First-principles data

crystal	case	method	remark	result
gas-phase reaction NbCl4I → NbCl4 + I	-	ωB97M(2)//PBE0-D3(BJ)	not checked against measurements	bond dissociation enthalpy at 298 K 147.2 kJ/mol
gas-phase reaction CoCp(CO)(PEt3) → CoCp(CO) + PEt3	-	ωB97M(2)//PBE0-D3(BJ)	this method missed its lab check; far from the other functionals	bond dissociation enthalpy at 298 K 322.5 kJ/mol
gas-phase reaction AlH3(NH3) → AlH3 + NH3	-	r2SCAN-D4//PBE0-D3(BJ)	this method missed its lab check	bond dissociation enthalpy at 298 K 120.1 kJ/mol
gas-phase reaction TeMeEt → TeMe + Et	-	PBE0-D3(BJ)	spin-orbit coupling is treated only roughly	bond dissociation enthalpy at 298 K 206.4 kJ/mol; entropy of reaction, ΔS_rxn (T = 298 K, P = 1 bar) 166 J/(mol K)
the gas-phase reaction Sc(NiPr2)3 → Sc(NiPr2)2 + NiPr2	-	r2SCAN-D4//PBE0-D3(BJ)	not checked against measurements	bond dissociation enthalpy at 298 K 350.7 kJ/mol
the gas-phase reaction GaBr2 → GaBr + Br	-	PBE0-D3(BJ)	not checked against measurements	bond dissociation enthalpy at 298 K 160.0 kJ/mol; entropy of reaction, ΔS_rxn (T = 298 K, P = 1 bar) 103 J/(mol K)
gas-phase reaction Co(CO)2(NO)(PH3) → Co(CO)2(NO) + PH3	-	PBE0-D3(BJ)	this method missed its lab check; the functionals disagree widely	bond dissociation enthalpy at 298 K 122.3 kJ/mol; entropy of reaction, ΔS_rxn (T = 298 K, P = 1 bar) 154 J/(mol K)
gas-phase reaction Ti(CH2SiMe3)(NMe2)3 → Ti(NMe2)3 + CH2SiMe3	-	PBE0-D3(BJ)	-	bond dissociation enthalpy at 298 K 273.2 kJ/mol; entropy of reaction, ΔS_rxn (T = 298 K, P = 1 bar) 211 J/(mol K)
gas-phase reaction Ta(NtBu)(NH2)3 → Ta(NtBu)(NH2)2 + NH2	-	PBE0-D3(BJ)	not checked against measurements	bond dissociation enthalpy at 298 K 417.9 kJ/mol; entropy of reaction, ΔS_rxn (T = 298 K, P = 1 bar) 175 J/(mol K)
gas-phase reaction W(CO)5(PEt3) → W(CO)4(PEt3) + CO	-	r2SCAN-D4//PBE0-D3(BJ)	this method missed its lab check	bond dissociation enthalpy at 298 K 202.2 kJ/mol
gas-phase reaction Cu(OH) → Cu + OH	-	ωB97M(2)//PBE0-D3(BJ)	not checked against measurements	bond dissociation enthalpy at 298 K 318.8 kJ/mol
the gas-phase reaction Sb(CF3)3 → Sb(CF3)2 + CF3	-	ωB97M-V//PBE0-D3(BJ)	-	bond dissociation enthalpy at 298 K 229.5 kJ/mol; G(products) − G(reactants) at 298 K and 1 bar 174 kJ/mol; G(products) − G(reactants) at 500 K and 1 bar 134 kJ/mol; G(products) − G(reactants) at 700 K and 1 bar 95 kJ/mol
the gas-phase reaction AlCl2(OAc) → AlCl2 + OAc	-	PBE0-D3(BJ)	not checked against measurements	bond dissociation enthalpy at 298 K 546.6 kJ/mol; entropy of reaction, ΔS_rxn (T = 298 K, P = 1 bar) 192 J/(mol K)
gas-phase reaction BiMeCl2 → BiCl2 + Me	-	r2SCAN-D4//PBE0-D3(BJ)	not checked against measurements	bond dissociation enthalpy at 298 K 192.5 kJ/mol
gas-phase reaction TiH → Ti + H	-	PBE0-D3(BJ)	not checked against measurements; a ground state's spin is unsure	bond dissociation enthalpy at 298 K 252.5 kJ/mol; entropy of reaction, ΔS_rxn (T = 298 K, P = 1 bar) 83 J/(mol K)
gas-phase reaction GaMe3(SMe2) → GaMe3 + Me2S	-	PBE0-D3(BJ)	this method missed its lab check	bond dissociation enthalpy at 298 K 57.3 kJ/mol; entropy of reaction, ΔS_rxn (T = 298 K, P = 1 bar) 152 J/(mol K)
gas-phase reaction BH3(PMe3) → BH3 + PMe3	-	ωB97M(2)//PBE0-D3(BJ)	this method missed its lab check	bond dissociation enthalpy at 298 K 162.6 kJ/mol
gas-phase reaction GeCl2(OiPr)2 → GeCl2(OiPr) + OiPr	-	ωB97M-V//PBE0-D3(BJ)	not checked against measurements	bond dissociation enthalpy at 298 K 365.3 kJ/mol; G(products) − G(reactants) at 298 K and 1 bar 305 kJ/mol; G(products) − G(reactants) at 500 K and 1 bar 261 kJ/mol; G(products) − G(reactants) at 700 K and 1 bar 218 kJ/mol
gas-phase reaction Zr(GeH3)Cl3 → ZrCl3 + GeH3	-	CCSD(T)//PBE0-D3(BJ)	not checked against measurements	bond dissociation enthalpy at 298 K 230.0 kJ/mol
gas-phase reaction GeH2Br2 → GeH2Br + Br	-	CCSD(T)//PBE0-D3(BJ)	-	bond dissociation enthalpy at 298 K 335.4 kJ/mol
gas-phase reaction Ta(NMe2)2 → Ta(NMe2) + NMe2	-	ωB97M-V//PBE0-D3(BJ)	not checked against measurements	bond dissociation enthalpy at 298 K 388.5 kJ/mol; G(products) − G(reactants) at 298 K and 1 bar 333 kJ/mol; G(products) − G(reactants) at 500 K and 1 bar 295 kJ/mol; G(products) − G(reactants) at 700 K and 1 bar 256 kJ/mol
the gas-phase reaction ZrBr3 → ZrBr2 + Br	-	ωB97M(2)//PBE0-D3(BJ)	not checked against measurements; a ground state's spin is unsure	bond dissociation enthalpy at 298 K 443.4 kJ/mol
gas-phase reaction Li(tfac) → Li + tfac	tfac: trifluoroacetylacetonato	CCSD(T)//PBE0-D3(BJ)	not checked against measurements	bond dissociation enthalpy at 298 K 501.4 kJ/mol
gas-phase reaction AlMeCl2 → AlCl2 + Me	-	CCSD(T)//PBE0-D3(BJ)	not checked against measurements	bond dissociation enthalpy at 298 K 348.4 kJ/mol
gas-phase reaction Fe(hfac)2 → Fe(hfac) + hfac	hfac: hexafluoroacetylacetonato	PBE0-D3(BJ)	not checked against measurements; a ground state's spin is unsure	bond dissociation enthalpy at 298 K 496.4 kJ/mol; entropy of reaction, ΔS_rxn (T = 298 K, P = 1 bar) 225 J/(mol K)
the gas-phase reaction MgClI → MgCl + I	-	PBE0-D3(BJ)	not checked against measurements	bond dissociation enthalpy at 298 K 319.1 kJ/mol; entropy of reaction, ΔS_rxn (T = 298 K, P = 1 bar) 120 J/(mol K)
gas-phase reaction Pt(PF3)3 → Pt(PF3)2 + PF3	-	r2SCAN-D4//PBE0-D3(BJ)	not checked against measurements	bond dissociation enthalpy at 298 K 144.8 kJ/mol
gas-phase reaction SrF2 → SrF + F	-	r2SCAN-D4//PBE0-D3(BJ)	not checked against measurements	bond dissociation enthalpy at 298 K 571.2 kJ/mol
gas-phase reaction TiCl2(NH2)2 → TiCl(NH2)2 + Cl	-	ωB97M(2)//PBE0-D3(BJ)	-	bond dissociation enthalpy at 298 K 414.8 kJ/mol
gas-phase reaction Ru(thd)2 → Ru(thd) + thd	thd: 2,2,6,6-tetramethyl-3,5-heptanedionato	ωB97M-V//PBE0-D3(BJ)	not checked against measurements; a ground state's spin is unsure	bond dissociation enthalpy at 298 K 446.1 kJ/mol; G(products) − G(reactants) at 298 K and 1 bar 376 kJ/mol; G(products) − G(reactants) at 500 K and 1 bar 325 kJ/mol; G(products) − G(reactants) at 700 K and 1 bar 276 kJ/mol
gas-phase reaction TaF4Br → TaF4 + Br	-	r2SCAN-D4//PBE0-D3(BJ)	-	bond dissociation enthalpy at 298 K 354.8 kJ/mol
gas-phase reaction GeMe2(OH)2 → GeMe2(OH) + OH	-	PBE0-D3(BJ)	not checked against measurements	bond dissociation enthalpy at 298 K 435.0 kJ/mol; entropy of reaction, ΔS_rxn (T = 298 K, P = 1 bar) 164 J/(mol K)